Calculated properties

RPBE//r2SCAN+rVV10 predicts that the etch step (*Ge)2(*GeH)GeH + N2O(g) → (*Ge)(*GeH)GeH-O-*Ge + N2(g) (N2O inserting O into the Ge-Ge back bond) on Ge(100)-(2×1) surface with every surface dimer terminated by one H per atom (1.28 nm² cell) (remark: not checked against measurements) has an adsorption energy before reaction (negative if bound) of 0.15 eV.
ωB97M-V//r2SCAN+rVV10 predicts that the reaction C2H4(g) → C2H4* (addition to dangling bonds; one C atom bonds to each site) at the two atoms of one dimer (bare Ge and bare Ge) on otherwise Cl-covered Si(001) with a (2×1) reconstruction (2.36 nm² cell) (remark: not checked against measurements) has an adsorption energy before reaction (negative if bound) of -1.05 eV and a reaction energy (from the separated reactants to the product) of -1.76 eV.
rev-vdW-DF2//r2SCAN+rVV10 predicts that the etch step (*O)2SnF2 + HCl(g) → (*O)SnClF2 + *OH (HCl breaking the Sn-O back bond; once the site has reacted with 1 HF; Sn in place of the reacting Si atom; the site also has a dative bond to *OH) on α-cristobalite SiO2(101) with 4.9 single silanols per nm² (1.63 nm² cell) (remark: not checked against measurements; a lower adsorbed state, with the proton already passed, may exist) has an adsorption energy before reaction (negative if bound) of -0.55 eV.
HSE06-D3(BJ)//r2SCAN+rVV10 with a ωB97M-V cluster correction predicts that the etch step (*Si)GeH2F + H(g) → *Si• + GeH3F(g) (H• breaking the last Ge-Si back bond, from the Ge side) on Si(111), with one H on each top Si atom (1.15 nm² cell) (remark: not checked against measurements) has an adsorption energy before reaction (negative if bound) of 0.02 eV, a reaction energy (from the separated reactants to the separated products) of -0.74 eV, a reaction energy (from the separated reactants to the adsorbed products, before desorption) of -1.02 eV and a desorption energy of the gaseous product of 0.28 eV.
RPBE//r2SCAN+rVV10 gives the reaction O-AlMe2* + O → O-AlMe(CH2)* + OH (hydrogen abstraction by a radical; following O-H* + AlMe3 → O-AlMe2* + CH4; the grafted Al is bonded to one O and one OH of the surface) on OH-terminated α-Al2O3(0001) with a bridging-OH coverage of 15.3 per nm² (1.37 nm² cell) (remark: not checked against measurements) an adsorption energy before reaction (negative if bound) of -0.18 eV, a reaction energy (from the separated reactants to the separated products) of -0.32 eV and a reaction energy (from the separated reactants to the separated products, at the best site found) of -0.39 eV.
HSE06-D3(BJ)//r2SCAN+rVV10 predicts that the reaction H(g) + H* → H2(g) (abstraction by a radical) at a surface N adatom on GaN (0001) growth surface, 2×2, with N adatoms and H surface coverage (1.05 nm² cell) (remark: not checked against measurements) has an adsorption energy before reaction (negative if bound) of 0.01 eV, a reaction energy (from the separated reactants to the separated products) of 0.43 eV, a reaction energy (from the separated reactants to the adsorbed products, before desorption) of 0.36 eV and a desorption energy of the gaseous product of 0.07 eV.
RPBE//r2SCAN+rVV10 gives the etch step (*N)2(*NH)Si(NH2) + FNO(g) → (*N)2(*NH)SiF + NH2(NO)(g) (FNO replacing NH2) on NH2/NH-terminated β-Si3N4(0001) (6.0 and 6.0 nm⁻², respectively) (1.50 nm² cell) (remark: not checked against measurements) an adsorption energy before reaction (negative if bound) of -0.03 eV, a reaction energy (from the separated reactants to the separated products) of -1.55 eV, a reaction energy (from the separated reactants to the adsorbed products, before desorption) of -1.55 eV and a desorption energy of the gaseous product of 0.00 eV.
rev-vdW-DF2//r2SCAN+rVV10 gives the reaction NH3(g) → NH2* + H* (dissociative adsorption) at two neighbouring atoms of a step's edge (bare C and bare C) on otherwise H-covered 4H-SiC(0001) with bilayer steps (2.62 nm² cell) (remark: not checked against measurements) an adsorption energy before reaction (negative if bound) of -1.34 eV and a reaction energy (from the separated reactants to the product) of -2.88 eV.